First-principles data

Compound  Symmetry  Case  experimental value  Theory  Remark  Result
β-gallia  -  zinc-silicon pair (Zn_Ga–Si_Ga), charge +1, spin 1/2, on the Ga site with 4 O at a mean 1.84 Å and the Ga site with 4 O at a mean 1.84 Å, about C1 symmetry, nucleus: O with 3 Ga at 1.87 to 2.01 Å, 2.4 Å from the atom with the most spin  -  HSE06  -  PAW-sphere p spin population of the atom 0.194 electrons
Ge on Si's site near the interface of SiO2 on Si0.5Ge0.5(001) strained to Si  -  d = 3.0 Å from interface 1 into a-SiO2, local coordination 4 × O  -  HSE06  one site in one model; shallow levels aren't counted  stable charge from the valence band maximum to the conduction band minimum of Si0.5Ge0.5 0.00 e
wurtzite aluminum nitride  P63mc  magnesium-beryllium pair (Mg_Al–Be_Al), lowest-energy structure taken separately for each charge  -  DD-r²SCAN  its two charges lie on unlike sites or axes; not checked against measurements  (-1/0) acceptor level above the valence band 1.29 eV; pressure coefficient of the (0/-1) transition level relative to the valence band maximum -18 meV/GPa; pressure coefficient of E_C − ε(0/-1) 61 meV/GPa
SiO2/Si(001) interface  -  Si dangling bond (backed by three Si, a centre of the Pb family) near the interface, 0.9 Å into the Si from interface 1, total charge 0, reaction: Si-F + H2O → Si-OH + HF  -  r²SCAN  one path at one site in one model; the reactants have a lower arrangement; the products have a lower arrangement; only H's modes are counted, with one too many at the saddle; not checked against measurements  ZPE correction to E_a,fwd with ordinary hydrogen (protium) -0.101 eV; change in forward barrier height due to zero-point energy, deuterated -0.071 eV; ZPE(transition state) − ZPE(final state) for hydrogen -0.075 eV; ZPE correction to the reverse activation energy (D) -0.053 eV; zero-point energy correction to the reaction energy, with hydrogen -0.026 eV; ZPE correction to ΔE_rxn with D in place of H -0.018 eV
Al0.25Ga0.75N capped with Si3N4 on its polar surfaces  -  Si atom (bonded to 4 N at 1.66 to 1.87 Å; 1.8 Å from the defect's centre; 2.9 Å into the amorphous Si3N4 from the interface at the N face (000-1) of Al0.25Ga0.75N) at an N vacancy (charge +1; 2.3 Å into the amorphous Si3N4 from the interface at the N face (000-1) of Al0.25Ga0.75N) in a stack  -  HSE06  one small model of the interface; includes a wider rearrangement of the stack; a bond of the stack has broken; a lower structure may be missing  IAO partial charge on Si in the ground state 1.49 e
bare α-Al2O3(0001)  -  surface Al atom (bonded to 3 O, and to N of the adsorbate; 0.4 Å above the adsorbate-free surface's top heavy atom) beside intact adsorbed NH, coverage 0.73 per nm²  -  PBEsol ΔSCF on r²SCAN+rVV10 geometries  -  E_B(Al 2p3/2) − E_B(substrate Al 2p3/2) 0.04 eV
single Ni adatom at a densely packed step edge of Au(100)  -  -  -  transition-state theory on r²SCAN+rVV10  this method missed its lab check on barriers  hopping rate per path for step descent at 25 °C 8.6e-07 s⁻¹; hopping rate per path for step descent at 100 °C 0.0050 s⁻¹; hopping rate per path for step descent at 250 °C 98 s⁻¹; hopping rate per path for step descent at 400 °C 23000 s⁻¹
phosphorus at the coincidence-lattice interface of copper (111) with the titanium-terminated (111) face of TiN  -  Γ = 1/0.66 atoms/nm², 4:3 interface supercell, twisted by 30°, TiN lattice strained -2.4% and -2.4%  -  r²SCAN  this method missed its lab check; an idealized interface, with no sites tried inside the TiN; the conductor would break within itself first  free-surface minus interface segregation energy per solute atom (Rice-Wang, negative = embrittling), with the solute on the Cu fracture surface -0.09 eV; work of separation with solute minus that without, per area (solute on the Cu side of the fracture) -0.02 J/m2
bare Ru(0001)  -  surface Ru atom (bonded to H and 9 Ru; level with the adsorbate-free surface's top heavy atom; one of 4 alike) beside intact adsorbed Hf(NEt2)4, coverage 0.63 per nm²  -  r²SCAN ΔSCF on r²SCAN+rVV10 geometries  its lab check passed, but had no case like this  Ru 3d5/2 BE (vs. E_F, one-point calibration to experiment) 279.67 eV; E_B(Ru 3d5/2) − E_B(substrate Ru 3d5/2) -0.32 eV; initial-state term of ΔE_B(Ru 3d5/2) relative to the substrate line -0.28 eV; relaxation contribution to the Ru 3d5/2 chemical shift with respect to the substrate peak -0.04 eV
cubic gallium(III) phosphide  -  cadmium on the gallium site (Cd_Ga)  GaP (F-43m): defect level above the valence band = 96.5 meV (for Cd, acceptor, Ga site); GaP (zincblende, F-43m): defect level above the valence band = 0.097 eV (for Cd, acceptor, Ga site)  DD-RSH-CAM  may be too deep; this method missed its lab check  (-1/0) acceptor level above the valence band 0.34 eV; (-1/0) acceptor level below the conduction band 1.97 eV
initially bare SrO-terminated tetragonal SrTiO3(001) surface with 2 F in place of each of 5.0 O per nm²  -  surface unit cell of 1.21 nm²  -  r²SCAN+rVV10  a rebuilt layer, which a real surface needn't reach; from a provisional projection  mean F-Ti ICOHP (added F bonded to 3 Sr and 1 Ti, with at least one of those over 0.6 Å above it) -2.53 eV; mean F-Ti bond order ICOBI (added F bonded to 3 Sr and 1 Ti, with at least one of those over 0.6 Å above it) 0.27; mean F-Sr ICOHP (added F bonded to 3 Sr and 1 Ti, with at least one of those over 0.6 Å above it) -0.68 eV; mean F-Sr bond order ICOBI (added F bonded to 3 Sr and 1 Ti, with at least one of those over 0.6 Å above it) 0.07
reaction SiH4(a) + Cl(a) → SiH3(a) + HCl(a) on Si-terminated (112) tetragonal WSi2 precovered to 8.0 Cl per nm²  -  1.24 nm² surface supercell  -  r²SCAN+rVV10//rev-vdW-DF2  the same calculation in rev-vdW-DF2 missed its lab check on clean surfaces' barriers; the surface itself rearranges; the layer rearranges into a lower form than its reference; the layer has a lower arrangement that the search missed; the barrier may be too high, as the path starts above the reactants' lowest state; the layer rearranges into a higher form than its reference, and a lower one may exist; may include a further rebuilding of the surface  activation energy relative to the separately adsorbed reactants 1.90 eV